Relaxed structures from a DFT study of these cases:
- the reaction Zr(CH3COO)* + F* + CH3COOH(g) → Zr(CH3COO)2* + HF(g) at a top Zr atom (originally bonded to 6 F) on β-ZrF4(100)
- the reaction Zr(CH3COO)2* + 2 F* → Zr vacancy + ZrF2(CH3COO)2(g) at a top Zr atom (originally bonded to 6 F) on β-ZrF4(100)
- the reaction Zr* + 4 F* → Zr vacancy + ZrF4(g) at a top Zr atom (originally bonded to 6 F) on β-ZrF4(100)
- the reaction Zr* + 4 F* + 2 CH3COOH(g) → Zr vacancy + ZrF2(CH3COO)2(g) + 2 HF(g) at a top Zr atom (originally bonded to 6 F) on β-ZrF4(100)
- the etch reaction ZrF4(s) + 2 CH3COOH(g) → ZrF2(CH3COO)2(g) + 2 HF(g) of bulk ZrF4 (C2/c)
- a top Zr atom (originally bonded to 6 F) carrying 1 CH3COO (the surface has 1 F fewer) on β-ZrF4(100)
- a top Zr atom (originally bonded to 6 F) carrying 2 CH3COO (the surface has 2 F fewer) on β-ZrF4(100)

They can include metastable forms and reference structures, such as a clean host or a free molecule. Learned potentials proposed many of the starting structures, and made any amorphous part.

A slab (C4F126H6O4Zr32), relaxed in r2SCAN+rVV10 with the first 54 atoms held:
172
Lattice="12.5928 0 0 3.1541 12.1914 0 0 0 32.5" pbc="T T F"
F 8.293 0.229 6.013
F 3.203 1.425 6
F 3.574 6.325 6.014
F 11.076 7.521 6
F 10.513 4.226 6.604
F 6.764 6.041 6.618
F 5.794 10.322 6.604
F 14.638 12.137 6.618
F 1.495 4.386 6.896
F 9.369 10.482 6.896
F 5.878 0.895 7.079
F 13.751 6.991 7.079
F 4.005 3.724 7.285
F 11.879 9.819 7.285
Zr 4.113 1.719 7.613
Zr 2.83 5.574 7.57
Zr 11.987 7.815 7.613
Zr 10.704 11.67 7.57
F 10.845 2.102 8.087
F 6.126 8.197 8.088
F 8.74 5.354 8.188
F 4.021 11.45 8.188
F 11.486 5.972 8.32
F 6.767 12.068 8.32
F 4.787 5.819 8.4
F 12.66 11.915 8.4
Zr 11.532 0.152 8.48
Zr 10.416 4.125 8.471
Zr 6.812 6.248 8.48
Zr 5.697 10.221 8.471
F 7.436 0.999 9.049
F 2.662 2.151 9
F 2.717 7.094 9.049
F 10.536 8.247 9.001
F 0.376 1.393 9.327
F 5.309 2.244 9.284
F 8.855 3.015 9.265
F 12.305 3.808 9.312
F 6.688 4.335 9.289
F 8.249 7.488 9.327
F 13.182 8.34 9.285
F 4.135 9.111 9.265
F 7.586 9.904 9.312
F 14.561 10.431 9.289
F 2.225 4.56 9.396
F 10.1 10.656 9.396
F 10.72 0.757 10.428
Zr 7.088 2.545 10.386
Zr 1.327 2.974 10.4
F 10.132 5.055 10.414
F 6.001 6.853 10.428
Zr 2.369 8.641 10.386
Zr 9.201 9.069 10.4
F 5.413 11.15 10.414
F 6.207 0.956 11.444
F 1.836 1.2 11.445
F 9.71 7.277 11.447
F 8.636 1.644 11.508
F 3.094 3.345 11.502
F 5.618 3.474 11.55
F 8.027 4.05 11.478
F 13.404 4.651 11.543
F 14.083 7.059 11.453
F 3.921 7.73 11.482
F 10.958 9.428 11.496
F 13.484 9.584 11.54
F 3.309 10.141 11.461
F 8.663 10.743 11.534
F 12.275 2.466 11.551
F 7.577 8.544 11.569
F 12.212 0.091 12.338
Zr 9.387 5.389 12.349
Zr 4.663 11.486 12.337
Zr 10.609 1.463 12.365
F 10.286 3.485 12.386
F 7.498 6.187 12.382
Zr 5.887 7.563 12.368
F 5.585 9.581 12.351
F 5.103 5.682 12.758
F 11.392 5.677 12.789
F 6.669 11.781 12.775
F 12.956 11.797 12.773
F 2.707 5.195 13.137
F 10.558 11.261 13.119
F 4.616 1.787 13.173
Zr 4.302 3.819 13.172
Zr 13.409 5.996 13.173
F 12.473 7.88 13.158
Zr 12.178 9.909 13.168
Zr 8.679 12.075 13.154
F 1.504 0.664 13.955
F 6.925 1.243 13.966
F 9.328 1.822 14.034
F 11.823 1.854 14.035
F 6.24 3.638 14.047
F 13.109 4.065 14.017
F 9.387 6.748 13.965
F 2.166 7.364 13.997
F 4.574 7.897 13.961
F 14.1 9.755 14.033
F 8.37 10.134 14.03
F 3.942 10.426 13.993
F 2.676 2.858 14.061
F 8.664 4.32 14.08
F 7.089 7.973 14.077
F 10.54 8.922 14.055
F 4.869 0.163 15.102
Zr 0.969 2.318 15.129
Zr 7.799 2.711 15.119
F 4.19 4.615 15.12
F 12.732 6.292 15.142
Zr 8.854 8.401 15.135
Zr 3.108 8.858 15.136
F 12.014 10.68 15.099
F 4.885 9.219 16.139
F 8.224 0.922 16.216
F 2.616 1.474 16.213
F 6.051 2.172 16.197
F 8.069 6.758 16.177
F 3.491 7.037 16.18
F 13.931 8.386 16.231
F 0.217 0.733 16.255
F 12.073 3.133 16.264
F 1.862 3.904 16.283
F 10.496 7.507 16.259
F 9.747 9.976 16.252
F 2.741 10.472 16.331
F 9.442 3.13 16.393
F 7.267 4.259 16.446
F 7.447 9.137 16.484
Zr 4.476 1.095 17.043
Zr 3.34 5.14 17.041
Zr 11.217 11.217 17.044
Zr 12.414 7.271 17.072
F 6.691 11.461 17.178
F 13.253 11.569 17.159
F 4.111 3.196 17.327
F 5.364 5.759 17.267
F 11.599 5.37 17.376
F 14.125 6.112 17.437
F 11.898 9.274 17.387
F 9.351 12.136 17.435
F 10.869 1.505 17.92
Zr 10.78 3.555 17.945
Zr 7.31 5.741 17.869
Zr 15.176 11.894 17.937
Zr 5.988 9.563 17.968
F 9.237 5.174 18.064
F 4.428 10.957 18.241
F 7.125 7.635 18.483
F 4.666 8.355 18.638
O 14.556 9.956 18.821
F 4.323 1.146 18.923
O 0.684 1.178 18.915
F 3.401 5.121 18.927
F 11.332 11.331 18.931
O 12.591 3.304 18.95
F 12.3 7.297 18.962
C 0.743 2.353 19.363
F 6.888 4.817 19.456
F 6.874 10.119 19.544
F 9.927 3.279 19.613
C 14.182 10.546 19.878
O 14.405 11.813 19.932
H 2.639 2.082 20.289
C 1.729 2.66 20.436
H 1.936 3.725 20.485
H 13.615 8.767 20.882
H 12.431 10.091 20.908
C 13.493 9.842 20.98
H 1.28 2.34 21.381
H 13.854 10.207 21.94

A slab (C4F126H6O4Zr32), relaxed in r2SCAN+rVV10 with the first 54 atoms held:
172
Lattice="12.5928 0 0 3.1541 12.1914 0 0 0 32.5" pbc="T T F"
F 8.293 0.229 6.013
F 3.203 1.425 6
F 3.574 6.325 6.014
F 11.076 7.521 6
F 10.513 4.226 6.604
F 6.764 6.041 6.618
F 5.794 10.322 6.604
F 14.638 12.137 6.618
F 1.495 4.386 6.896
F 9.369 10.482 6.896
F 5.878 0.895 7.079
F 13.751 6.991 7.079
F 4.005 3.724 7.285
F 11.879 9.819 7.285
Zr 4.113 1.719 7.613
Zr 2.83 5.574 7.57
Zr 11.987 7.815 7.613
Zr 10.704 11.67 7.57
F 10.845 2.102 8.087
F 6.126 8.197 8.088
F 8.74 5.354 8.188
F 4.021 11.45 8.188
F 11.486 5.972 8.32
F 6.767 12.068 8.32
F 4.787 5.819 8.4
F 12.66 11.915 8.4
Zr 11.532 0.152 8.48
Zr 10.416 4.125 8.471
Zr 6.812 6.248 8.48
Zr 5.697 10.221 8.471
F 7.436 0.999 9.049
F 2.662 2.151 9
F 2.717 7.094 9.049
F 10.536 8.247 9.001
F 0.376 1.393 9.327
F 5.309 2.244 9.284
F 8.855 3.015 9.265
F 12.305 3.808 9.312
F 6.688 4.335 9.289
F 8.249 7.488 9.327
F 13.182 8.34 9.285
F 4.135 9.111 9.265
F 7.586 9.904 9.312
F 14.561 10.431 9.289
F 2.225 4.56 9.396
F 10.1 10.656 9.396
F 10.72 0.757 10.428
Zr 7.088 2.545 10.386
Zr 1.327 2.974 10.4
F 10.132 5.055 10.414
F 6.001 6.853 10.428
Zr 2.369 8.641 10.386
Zr 9.201 9.069 10.4
F 5.413 11.15 10.414
F 9.718 7.289 11.436
F 6.211 0.96 11.452
F 1.828 1.194 11.469
F 8.644 1.644 11.493
F 3.096 3.333 11.486
F 5.618 3.476 11.548
F 8.026 4.055 11.463
F 14.097 7.059 11.477
F 3.921 7.743 11.482
F 10.977 9.434 11.468
F 13.489 9.582 11.534
F 3.304 10.158 11.458
F 8.669 10.741 11.542
F 12.284 2.459 11.566
F 13.396 4.64 11.555
F 7.57 8.549 11.56
Zr 9.384 5.399 12.336
Zr 4.667 11.481 12.346
F 12.219 0.102 12.386
Zr 10.614 1.467 12.375
F 10.293 3.486 12.376
F 7.492 6.195 12.37
Zr 5.884 7.56 12.368
F 5.58 9.582 12.358
F 5.092 5.68 12.743
F 11.391 5.668 12.781
F 6.667 11.791 12.792
F 12.975 11.783 12.764
F 2.695 5.178 13.119
F 12.473 7.875 13.149
Zr 12.17 9.903 13.138
F 10.574 11.283 13.092
F 4.623 1.79 13.174
Zr 4.296 3.815 13.163
Zr 13.396 5.977 13.188
Zr 8.69 12.085 13.167
F 9.388 6.771 13.936
F 1.488 0.612 14.027
F 6.925 1.246 14.003
F 9.312 1.808 13.982
F 2.651 2.808 14.027
F 6.236 3.649 14.047
F 8.643 4.349 14.017
F 4.547 7.876 13.964
F 10.523 8.952 14.009
F 14.086 9.719 14.042
F 8.36 10.166 14.035
F 3.936 10.396 14.001
F 11.833 1.883 14.105
F 13.118 4.066 14.087
F 2.141 7.305 14.079
F 7.072 8.002 14.057
F 4.902 0.2 15.128
Zr 7.822 2.761 15.11
F 4.169 4.591 15.088
F 12.64 6.303 15.132
Zr 8.84 8.411 15.133
Zr 3.098 8.842 15.142
F 12.007 10.706 15.078
Zr 1.006 2.28 15.175
F 9.605 3.188 16.12
F 8.052 6.77 16.12
F 8.298 0.979 16.226
F 2.659 1.416 16.241
F 6.099 2.233 16.238
F 10.499 7.607 16.199
F 4.895 9.146 16.167
F 9.779 10.035 16.216
F 1.963 3.846 16.261
F 3.481 7.066 16.268
F 13.9 8.389 16.272
F 12.758 0.789 16.414
F 2.778 10.423 16.36
F 12.233 3.215 16.465
F 7.422 4.292 16.455
F 7.485 9.185 16.477
Zr 12.364 7.263 17.048
Zr 11.271 11.243 16.976
F 13.309 11.536 17.039
Zr 4.548 1.136 17.072
Zr 3.395 5.134 17.053
F 5.39 5.601 17.195
F 6.875 11.444 17.227
F 11.281 5.462 17.293
F 14.037 6.029 17.336
F 4.121 3.186 17.397
F 9.462 12.177 17.44
F 11.893 9.309 17.457
Zr 10.768 3.559 17.859
Zr 5.986 9.663 17.92
F 10.725 1.576 17.975
Zr 7.426 5.792 17.957
F 4.567 11.169 18.024
Zr 15.129 11.83 18.061
F 6.518 7.649 18.2
F 8.96 4.197 18.452
F 8.949 6.761 18.607
F 3.367 5.267 18.933
F 12.361 7.252 18.941
O 4.354 8.75 18.941
F 4.475 1.131 18.951
O 15.046 9.921 18.995
O 11.523 11.556 18.968
F 0.251 0.844 19.241
C 3.191 8.963 19.383
F 11.661 3.736 19.508
F 6.666 5.094 19.544
F 6.894 10.026 19.537
O 13.612 11.878 19.705
C 12.4 11.712 19.909
H 14.228 7.743 20.166
C 2.648 8.048 20.426
H 3.29 7.183 20.56
C 11.859 11.693 21.297
H 7.895 0.227 21.378
H 2.584 8.615 21.358
H 11.419 10.711 21.484
H 12.641 11.903 22.02

A slab (C4F126H6O4Zr32), relaxed in r2SCAN+rVV10 with the first 54 atoms held:
172
Lattice="12.5928 0 0 3.1541 12.1914 0 0 0 32.5" pbc="T T F"
F 8.293 0.229 6.013
F 3.203 1.425 6
F 3.574 6.325 6.014
F 11.076 7.521 6
F 10.513 4.226 6.604
F 6.764 6.041 6.618
F 5.794 10.322 6.604
F 14.638 12.137 6.618
F 1.495 4.386 6.896
F 9.369 10.482 6.896
F 5.878 0.895 7.079
F 13.751 6.991 7.079
F 4.005 3.724 7.285
F 11.879 9.819 7.285
Zr 4.113 1.719 7.613
Zr 2.83 5.574 7.57
Zr 11.987 7.815 7.613
Zr 10.704 11.67 7.57
F 10.845 2.102 8.087
F 6.126 8.197 8.088
F 8.74 5.354 8.188
F 4.021 11.45 8.188
F 11.486 5.972 8.32
F 6.767 12.068 8.32
F 4.787 5.819 8.4
F 12.66 11.915 8.4
Zr 11.532 0.152 8.48
Zr 10.416 4.125 8.471
Zr 6.812 6.248 8.48
Zr 5.697 10.221 8.471
F 7.436 0.999 9.049
F 2.662 2.151 9
F 2.717 7.094 9.049
F 10.536 8.247 9.001
F 0.376 1.393 9.327
F 5.309 2.244 9.284
F 8.855 3.015 9.265
F 12.305 3.808 9.312
F 6.688 4.335 9.289
F 8.249 7.488 9.327
F 13.182 8.34 9.285
F 4.135 9.111 9.265
F 7.586 9.904 9.312
F 14.561 10.431 9.289
F 2.225 4.56 9.396
F 10.1 10.656 9.396
F 10.72 0.757 10.428
Zr 7.088 2.545 10.386
Zr 1.327 2.974 10.4
F 10.132 5.055 10.414
F 6.001 6.853 10.428
Zr 2.369 8.641 10.386
Zr 9.201 9.069 10.4
F 5.413 11.15 10.414
F 6.2 0.956 11.44
F 9.714 7.289 11.432
F 1.836 1.19 11.455
F 8.637 1.638 11.485
F 3.093 3.336 11.49
F 8.025 4.057 11.467
F 13.388 4.644 11.542
F 14.092 7.055 11.461
F 3.92 7.745 11.502
F 10.969 9.436 11.488
F 13.482 9.578 11.533
F 3.303 10.152 11.462
F 12.288 2.457 11.566
F 5.62 3.476 11.555
F 7.564 8.552 11.55
F 8.684 10.736 11.554
Zr 9.383 5.399 12.34
Zr 4.669 11.484 12.345
F 12.221 0.097 12.372
Zr 10.609 1.467 12.373
F 10.291 3.487 12.365
F 7.489 6.196 12.378
Zr 5.889 7.563 12.368
F 5.573 9.582 12.362
F 5.081 5.694 12.754
F 11.387 5.669 12.78
F 6.677 11.778 12.791
F 12.979 11.778 12.768
F 2.688 5.168 13.119
F 12.475 7.871 13.147
Zr 12.171 9.903 13.146
F 10.583 11.293 13.125
F 4.605 1.789 13.172
Zr 4.301 3.816 13.169
Zr 13.393 5.97 13.17
Zr 8.698 12.097 13.167
F 9.395 6.798 13.927
F 1.509 0.631 13.987
F 6.901 1.294 13.966
F 9.3 1.814 13.968
F 2.656 2.825 14.041
F 8.663 4.362 14.032
F 2.179 7.312 14.015
F 4.59 7.895 14.013
F 7.088 8.029 14.043
F 14.087 9.706 14.028
F 3.931 10.392 14.016
F 11.823 1.867 14.082
F 6.232 3.679 14.062
F 13.1 4.048 14.059
F 10.551 8.96 14.058
F 8.384 10.174 14.05
F 4.912 0.198 15.14
Zr 7.831 2.779 15.136
F 4.156 4.589 15.1
F 12.698 6.283 15.113
Zr 8.841 8.419 15.148
Zr 3.079 8.809 15.113
F 12.04 10.715 15.106
Zr 0.991 2.29 15.158
F 8.188 0.935 16.146
F 9.615 3.099 16.149
F 8.022 6.769 16.071
F 2.646 1.434 16.235
F 6.072 2.241 16.245
F 10.491 7.582 16.232
F 13.911 8.326 16.235
F 0.203 0.653 16.254
F 1.922 3.863 16.272
F 3.517 7.053 16.252
F 4.758 9.264 16.293
F 9.774 10.03 16.251
F 15.215 10.451 16.291
F 12.173 3.087 16.446
F 7.446 4.281 16.483
F 7.449 9.191 16.483
Zr 11.263 11.249 16.978
F 13.305 11.875 16.97
Zr 4.536 1.133 17.06
Zr 3.405 5.12 17.059
Zr 12.359 7.192 17.065
F 5.407 5.539 17.206
F 6.771 11.454 17.177
F 11.426 5.377 17.282
F 4.088 3.161 17.415
F 14.091 6.048 17.385
F 11.964 9.35 17.395
F 9.444 12.15 17.489
Zr 7.453 5.875 17.948
Zr 15.114 11.761 17.892
Zr 10.761 3.4 17.982
Zr 5.986 9.694 17.967
F 6.307 7.674 18.106
F 4.509 11.354 18.236
F 9.161 4.673 18.294
F 11.978 1.54 18.423
F 9.458 2.117 18.611
F 8.728 7.166 18.587
O 14.997 9.858 18.826
F 4.388 1.074 18.937
F 3.409 5.25 18.946
F 12.358 7.313 18.948
O 11.648 11.553 18.962
O 4.396 8.926 19.154
C 3.161 9.011 19.398
F 7.018 10.056 19.501
F 11.602 3.936 19.588
F 6.754 5.154 19.555
O 13.764 11.93 19.567
C 12.536 11.929 19.81
H 2.895 7.066 20.198
C 2.575 8.087 20.406
H 14.086 8.157 20.425
H 8.251 1.056 20.977
C 8.884 0.181 21.138
H 2.99 8.357 21.381
H 11.407 11.593 21.567
H 9.706 0.43 21.801

A slab (C4F126H6O4Zr32), relaxed in r2SCAN+rVV10 with the first 54 atoms held:
172
Lattice="12.5928 0 0 3.1541 12.1914 0 0 0 32.5" pbc="T T F"
F 8.293 0.229 6.013
F 3.203 1.425 6
F 3.574 6.325 6.014
F 11.076 7.521 6
F 10.513 4.226 6.604
F 6.764 6.041 6.618
F 5.794 10.322 6.604
F 14.638 12.137 6.618
F 1.495 4.386 6.896
F 9.369 10.482 6.896
F 5.878 0.895 7.079
F 13.751 6.991 7.079
F 4.005 3.724 7.285
F 11.879 9.819 7.285
Zr 4.113 1.719 7.613
Zr 2.83 5.574 7.57
Zr 11.987 7.815 7.613
Zr 10.704 11.67 7.57
F 10.845 2.102 8.087
F 6.126 8.197 8.088
F 8.74 5.354 8.188
F 4.021 11.45 8.188
F 11.486 5.972 8.32
F 6.767 12.068 8.32
F 4.787 5.819 8.4
F 12.66 11.915 8.4
Zr 11.532 0.152 8.48
Zr 10.416 4.125 8.471
Zr 6.812 6.248 8.48
Zr 5.697 10.221 8.471
F 7.436 0.999 9.049
F 2.662 2.151 9
F 2.717 7.094 9.049
F 10.536 8.247 9.001
F 0.376 1.393 9.327
F 5.309 2.244 9.284
F 8.855 3.015 9.265
F 12.305 3.808 9.312
F 6.688 4.335 9.289
F 8.249 7.488 9.327
F 13.182 8.34 9.285
F 4.135 9.111 9.265
F 7.586 9.904 9.312
F 14.561 10.431 9.289
F 2.225 4.56 9.396
F 10.1 10.656 9.396
F 10.72 0.757 10.428
Zr 7.088 2.545 10.386
Zr 1.327 2.974 10.4
F 10.132 5.055 10.414
F 6.001 6.853 10.428
Zr 2.369 8.641 10.386
Zr 9.201 9.069 10.4
F 5.413 11.15 10.414
F 6.191 0.955 11.434
F 9.719 7.282 11.445
F 1.837 1.201 11.458
F 8.635 1.641 11.508
F 3.102 3.345 11.487
F 8.027 4.052 11.473
F 13.406 4.647 11.55
F 14.091 7.065 11.464
F 3.926 7.734 11.48
F 10.965 9.431 11.484
F 13.489 9.594 11.542
F 3.313 10.143 11.451
F 8.661 10.74 11.531
F 12.278 2.464 11.556
F 5.619 3.465 11.557
F 7.58 8.542 11.572
F 12.215 0.089 12.334
Zr 9.389 5.396 12.342
Zr 4.665 11.482 12.339
Zr 10.616 1.464 12.367
F 10.289 3.486 12.38
F 7.501 6.192 12.376
Zr 5.885 7.561 12.373
F 5.592 9.581 12.355
F 5.108 5.676 12.758
F 11.39 5.673 12.794
F 6.671 11.784 12.791
F 12.962 11.798 12.787
F 2.712 5.213 13.12
F 12.463 7.877 13.136
F 10.56 11.265 13.1
Zr 8.685 12.078 13.148
F 4.61 1.787 13.204
Zr 4.287 3.82 13.166
Zr 13.404 5.993 13.188
Zr 12.175 9.904 13.152
F 6.946 1.272 13.915
F 1.494 0.626 13.984
F 9.345 1.837 14.025
F 2.636 2.859 14.017
F 6.222 3.653 14.049
F 13.12 4.092 14.046
F 9.389 6.758 13.967
F 2.144 7.362 14.036
F 4.559 7.885 13.96
F 8.368 10.126 14.022
F 3.921 10.396 13.967
F 11.843 1.836 14.05
F 8.65 4.337 14.052
F 7.085 7.963 14.088
F 10.54 8.927 14.051
F 14.063 9.744 14.065
F 4.979 0.149 15.118
Zr 7.797 2.73 15.083
F 4.158 4.599 15.12
Zr 8.854 8.41 15.141
F 11.961 10.692 15.09
Zr 0.981 2.294 15.153
F 12.706 6.328 15.156
Zr 3.109 8.859 15.156
F 2.735 1.472 16.138
F 4.904 9.194 16.127
F 8.253 0.925 16.174
F 6.099 2.172 16.203
F 12.072 3.2 16.216
F 8.108 6.756 16.196
F 3.48 7.033 16.2
F 9.429 3.191 16.322
F 1.882 3.846 16.328
F 10.514 7.549 16.276
F 13.929 8.425 16.301
F 9.752 10.001 16.26
F 2.806 10.517 16.288
F 0.343 0.803 16.415
F 7.253 4.286 16.413
F 7.452 9.126 16.492
Zr 4.533 1.1 17.049
Zr 11.264 11.234 17.005
F 13.294 11.484 16.996
Zr 3.339 5.127 17.055
Zr 12.412 7.278 17.098
F 6.797 11.462 17.156
F 4.162 3.202 17.343
F 5.351 5.759 17.283
F 11.582 5.38 17.409
F 14.109 6.089 17.418
F 11.869 9.319 17.493
F 9.427 12.149 17.49
F 10.845 1.506 17.661
Zr 10.767 3.522 17.882
Zr 7.307 5.735 17.866
Zr 5.978 9.609 17.962
Zr 15.095 11.816 18.012
F 9.226 5.134 18.098
F 4.523 11.074 18.159
F 7.101 7.613 18.487
F 4.655 8.422 18.651
F 14.826 10.11 18.821
F 4.333 1.151 18.931
O 12.538 3.21 18.947
F 3.369 5.095 18.94
F 12.313 7.294 18.983
O 11.582 11.712 18.955
O 0.4 1.043 19.237
F 6.875 4.774 19.435
C 0.591 2.258 19.502
F 9.833 3.074 19.489
F 6.923 10.115 19.526
O 13.656 12.177 19.658
C 12.435 12.093 19.855
H 2.6 2.217 20.149
C 1.642 2.611 20.496
H 1.707 3.684 20.64
H 8.207 1.251 21.042
C 8.702 0.285 21.172
H 1.417 2.103 21.436
H 11.098 11.756 21.473
H 9.482 0.381 21.921

A slab (C4F126H6O4Zr32), relaxed in r2SCAN+rVV10 with the first 54 atoms held:
172
Lattice="12.5928 0 0 3.1541 12.1914 0 0 0 32.5" pbc="T T F"
F 8.293 0.229 6.013
F 3.203 1.425 6
F 3.574 6.325 6.014
F 11.076 7.521 6
F 10.513 4.226 6.604
F 6.764 6.041 6.618
F 5.794 10.322 6.604
F 14.638 12.137 6.618
F 1.495 4.386 6.896
F 9.369 10.482 6.896
F 5.878 0.895 7.079
F 13.751 6.991 7.079
F 4.005 3.724 7.285
F 11.879 9.819 7.285
Zr 4.113 1.719 7.613
Zr 2.83 5.574 7.57
Zr 11.987 7.815 7.613
Zr 10.704 11.67 7.57
F 10.845 2.102 8.087
F 6.126 8.197 8.088
F 8.74 5.354 8.188
F 4.021 11.45 8.188
F 11.486 5.972 8.32
F 6.767 12.068 8.32
F 4.787 5.819 8.4
F 12.66 11.915 8.4
Zr 11.532 0.152 8.48
Zr 10.416 4.125 8.471
Zr 6.812 6.248 8.48
Zr 5.697 10.221 8.471
F 7.436 0.999 9.049
F 2.662 2.151 9
F 2.717 7.094 9.049
F 10.536 8.247 9.001
F 0.376 1.393 9.327
F 5.309 2.244 9.284
F 8.855 3.015 9.265
F 12.305 3.808 9.312
F 6.688 4.335 9.289
F 8.249 7.488 9.327
F 13.182 8.34 9.285
F 4.135 9.111 9.265
F 7.586 9.904 9.312
F 14.561 10.431 9.289
F 2.225 4.56 9.396
F 10.1 10.656 9.396
F 10.72 0.757 10.428
Zr 7.088 2.545 10.386
Zr 1.327 2.974 10.4
F 10.132 5.055 10.414
F 6.001 6.853 10.428
Zr 2.369 8.641 10.386
Zr 9.201 9.069 10.4
F 5.413 11.15 10.414
F 9.703 7.278 11.433
F 6.224 0.96 11.46
F 1.837 1.196 11.455
F 8.642 1.642 11.498
F 3.095 3.342 11.486
F 5.618 3.488 11.534
F 8.024 4.051 11.476
F 13.395 4.657 11.528
F 14.087 7.06 11.461
F 3.92 7.734 11.483
F 10.956 9.423 11.51
F 3.307 10.144 11.463
F 8.671 10.74 11.55
F 12.283 2.463 11.559
F 7.566 8.551 11.554
F 13.485 9.575 11.554
F 12.216 0.093 12.349
Zr 9.381 5.388 12.349
Zr 4.665 11.486 12.339
Zr 10.603 1.464 12.37
F 10.29 3.484 12.377
F 7.49 6.19 12.385
Zr 5.891 7.565 12.364
F 5.574 9.584 12.362
F 5.098 5.688 12.755
F 11.389 5.676 12.774
F 6.669 11.781 12.784
F 12.971 11.785 12.782
F 4.628 1.79 13.149
F 2.697 5.182 13.121
F 10.571 11.272 13.119
Zr 4.314 3.818 13.155
Zr 13.397 5.987 13.159
F 12.474 7.878 13.166
Zr 12.166 9.909 13.182
Zr 8.686 12.08 13.174
F 9.393 6.777 13.929
F 1.495 0.643 13.978
F 6.908 1.22 14.047
F 9.307 1.813 14.011
F 11.823 1.861 14.045
F 2.674 2.825 14.014
F 6.253 3.629 14.039
F 13.107 4.058 13.993
F 2.156 7.323 14.033
F 4.557 7.889 13.96
F 14.097 9.731 14.05
F 3.927 10.415 14.011
F 8.679 4.329 14.071
F 7.08 8.019 14.052
F 10.551 8.939 14.097
F 8.383 10.16 14.07
F 4.823 0.21 15.105
Zr 0.992 2.34 15.102
F 4.176 4.573 15.088
F 12.687 6.271 15.131
Zr 3.092 8.825 15.112
F 12.035 10.701 15.124
Zr 7.816 2.739 15.165
Zr 8.839 8.382 15.164
F 8.003 6.715 16.057
F 4.855 9.201 16.145
F 2.603 1.426 16.231
F 6.053 2.213 16.243
F 1.913 3.877 16.227
F 3.531 7.054 16.217
F 10.468 7.464 16.246
F 12.779 0.764 16.254
F 8.262 0.907 16.274
F 9.558 3.057 16.305
F 12.109 3.17 16.263
F 13.934 8.369 16.259
F 9.723 9.981 16.278
F 2.721 10.432 16.374
F 7.388 4.253 16.469
F 7.449 9.088 16.534
Zr 4.488 1.116 17.047
Zr 3.394 5.127 17.038
Zr 12.394 7.237 17.059
Zr 11.188 11.195 17.07
F 5.386 5.547 17.187
F 6.875 11.375 17.169
F 14.122 6.061 17.332
F 13.261 11.403 17.332
F 4.063 3.166 17.391
F 11.858 9.227 17.371
F 9.361 12.179 17.448
F 11.553 5.381 17.498
F 10.801 1.427 17.879
Zr 10.8 3.508 17.936
Zr 7.393 5.881 17.935
Zr 5.919 9.666 17.905
F 4.577 11.291 17.903
Zr 15.187 11.926 17.858
F 9.173 4.763 18.138
F 6.199 7.645 18.179
F 8.621 7.187 18.635
O 12.76 3.181 18.799
F 4.206 1.083 18.917
F 3.373 5.225 18.934
F 12.542 7.339 18.944
O 4.098 8.942 18.876
F 11.256 11.297 18.953
O 0.354 1.006 19.247
O 15.029 10.391 19.223
C 0.675 2.228 19.449
F 6.774 4.96 19.471
C 3.048 9.288 19.47
F 6.657 10.057 19.597
F 10.326 3.155 19.741
H 2.245 3.42 20.245
H 2.58 7.355 20.2
C 1.683 2.523 20.501
C 2.476 8.394 20.511
H 2.342 1.674 20.658
H 14.033 8.643 20.719
H 1.134 2.724 21.426
H 3.074 8.524 21.418
